Calculated properties

According to r2SCAN with HSE06 band edges, an iridium atom occupying a titanium lattice site (Ir(Ti)) in anatase titanium(IV) oxide (space group I4_1/amd) (remark: spin-orbit coupling matters here, and is left out; less sure for a partly filled d or f shell; the host's gap is unsure) has a (+/0) thermodynamic transition level above the valence band edge of 2.14 eV, a (+/0) thermodynamic transition level below the conduction band edge of 1.49 eV, a (0/-) thermodynamic transition level above the valence band edge of 2.64 eV and a (0/-) thermodynamic transition level below the conduction band edge of 0.99 eV.
According to DD-r2SCAN, S on O's site in beta-Ga2O3 (space group C2/m) (in its lowest form at each charge) (remark: not checked against measurements) has a (2+/0) thermodynamic transition level above the valence band edge of 2.19 eV, a pressure coefficient of ε(+2/0) − EV of 2 meV/GPa and a pressure coefficient of the energy separation from the (+2/0) level up to the CBM of 43 meV/GPa.
According to dielectric-dependent range-separated hybrid r2SCAN, the vanadium substitutional V_Hf in free-standing ML 1T-HfS2 (remark: such values missed their lab check) has a (2+/0) thermodynamic transition level above the valence band edge of 0.34 eV, a (2+/0) thermodynamic transition level below the conduction band edge of 2.71 eV and a (+2/0) charge transition level relative to the vacuum level of -7.15 eV.
At the HSE06 level, a germanium atom occupying a hafnium lattice site (Ge(Hf)) in HfZrO4 (hafnium zirconate) (space group Cmmm) (remark: the host's gap may be too narrow) shows a (0/2-) thermodynamic transition level above the valence band edge of 3.91 eV and a (0/2-) thermodynamic transition level below the conduction band edge of 1.41 eV.
At the dielectric-dependent range-separated hybrid r2SCAN level, Pd on Mo's site in free-standing monolayer 2H-MoSe2 (remark: such values missed their lab check) shows a (+/0) thermodynamic transition level above the valence band edge of 0.67 eV, a (+/0) thermodynamic transition level below the conduction band edge of 1.76 eV, a (+1/0) charge transition level relative to the vacuum level of -5.31 eV, a (0/-) thermodynamic transition level above the valence band edge of 1.62 eV, a (0/-) thermodynamic transition level below the conduction band edge of 0.82 eV and a (0/-1) charge transition level relative to the vacuum level of -4.37 eV.
At the HSE06 level, a barium atom occupying a scandium lattice site (Ba(Sc)) in ScAl7N8 (space group Cm) (ordered phase of the alloy) (remark: the host's gap may be too narrow; not checked against measurements) shows a (2+/+) thermodynamic transition level above the valence band edge of 0.67 eV, a (2+/+) thermodynamic transition level below the conduction band edge of 4.70 eV, a (+/0) thermodynamic transition level above the valence band edge of 1.25 eV, a (+/0) thermodynamic transition level below the conduction band edge of 4.12 eV, a (0/-) thermodynamic transition level above the valence band edge of 1.89 eV and a (0/-) thermodynamic transition level below the conduction band edge of 3.49 eV.
According to DD-r2SCAN, an interstitial cobalt atom (Co(i)) in Si (elemental silicon) (ground-state configuration in each charge state) (remark: the spin is unsure) has a (+/0) thermodynamic transition level above the valence band edge of 0.95 eV, a pressure coefficient of ε(+1/0) − EV of 13 meV/GPa and a pressure coefficient of the energy separation from the (+1/0) level up to the CBM of -30 meV/GPa. As measured, Si (Fd-3m) has a defect level above the valence band of 0.31 eV (for Co, donor, assigned to interstitial Co, site assignment unconfirmed).
According to r2SCAN with HSE06 band edges, a potassium atom occupying a silicon lattice site (K(Si)) in α-trisilicon tetranitride (space group P31c) (substitutional on Wyckoff letter c (multiplicity 6), nitrogen coordination number 4, mean neighbour distance 1.74 Å) (remark: the host's gap may be too narrow) has a (0/-) thermodynamic transition level above the valence band edge of 1.38 eV, a (0/-) thermodynamic transition level below the conduction band edge of 4.75 eV, a (-/2-) thermodynamic transition level above the valence band edge of 3.14 eV and a (-/2-) thermodynamic transition level below the conduction band edge of 2.99 eV.
According to HSE06, oxygen interstitial in low-density a-InGaZnO4 with a density of 4.75 g cm⁻³ (peroxo site (q = 0 geometry), O(1)–In 2.17/2.25 Å, O(2)–Zn 2.09 Å, O(2)–In 2.16 Å) (remark: a learned potential made the glass; not checked against measurements, and a related check on crystals missed; one site in one model; includes a lasting rearrangement of the glass) has a (0/2-) thermodynamic transition level above the valence band edge of 1.77 eV.
According to DD-RSH-CAM, Cu on Ti's site in Pb2ZrTiO6 (space group R3m) (remark: less sure for a partly filled d or f shell; this method missed its lab check) has a (+/2-) thermodynamic transition level above the valence band edge of 0.61 eV, a (+/2-) thermodynamic transition level below the conduction band edge of 3.78 eV, a (2-/3-) thermodynamic transition level above the valence band edge of 3.91 eV and a (2-/3-) thermodynamic transition level below the conduction band edge of 0.48 eV.
At the r2SCAN+rVV10 level, the Sn-vacancy defect in suspended monolayer SnS with the puckered, black-phosphorus-like structure (remark: such values missed their lab check) shows a (0/2-) thermodynamic transition level above the valence band edge of 0.83 eV, a (0/2-) thermodynamic transition level below the conduction band edge of 1.04 eV and a (0/-2) charge transition level relative to the vacuum level of -4.12 eV.
At the DD-RSH-CAM level, an iridium atom occupying a zirconium lattice site (Ir(Zr)) in baddeleyite (zirconium(IV) oxide) (remark: spin-orbit coupling matters here, and is left out; less sure for a partly filled d or f shell) shows a (2+/+) thermodynamic transition level above the valence band edge of 1.67 eV, a (2+/+) thermodynamic transition level below the conduction band edge of 4.62 eV, a (+/0) thermodynamic transition level above the valence band edge of 2.18 eV, a (+/0) thermodynamic transition level below the conduction band edge of 4.11 eV, a (0/-) thermodynamic transition level above the valence band edge of 3.12 eV and a (0/-) thermodynamic transition level below the conduction band edge of 3.17 eV.
At the HSE06 level, a tungsten atom occupying a hafnium lattice site next to a vacant oxygen site (W(Hf)–Va(O)) in monoclinic hafnium(IV) oxide (space group P2_1/c) (ground-state configuration in each charge state) (remark: its two charges lie on unlike sites or axes; not checked against measurements) shows a (0/-) thermodynamic transition level above the valence band edge of 4.64 eV, a pressure coefficient of ε(0/-1) − EV of 24 meV/GPa and a pressure coefficient of the energy separation from the (0/-1) level up to the CBM of -24 meV/GPa.
According to HSE06, a native oxygen interstitial next to a native oxygen interstitial (O(i)–O(i)) in c-diindium trioxide (ground-state configuration in each charge state) (remark: not checked against measurements) has a (+/0) thermodynamic transition level above the valence band edge of 1.10 eV, a pressure coefficient of ε(+1/0) − EV of -10 meV/GPa and a pressure coefficient of the energy separation from the (+1/0) level up to the CBM of 47 meV/GPa.
At the r2SCAN+rVV10 with HSE06 band edges level, a hafnium atom occupying a molybdenum lattice site (Hf(Mo)) in 3R-moly disulfide (remark: spin-orbit coupling matters here, and is left out; less sure for a partly filled d or f shell) shows a (-/2-) thermodynamic transition level above the valence band edge of 0.73 eV and a (-/2-) thermodynamic transition level below the conduction band edge of 0.70 eV.
According to DD-r2SCAN, an interstitial ruthenium atom (Ru(i)) in α-aluminum(III) oxide (spin magnetic moments of 1 and 0 μB in charge states +3 and +2, respectively, metastable in charge state +3) has a (3+/2+) thermodynamic transition level above the valence band edge of 2.76 eV and a (3+/2+) thermodynamic transition level below the conduction band edge of 7.39 eV.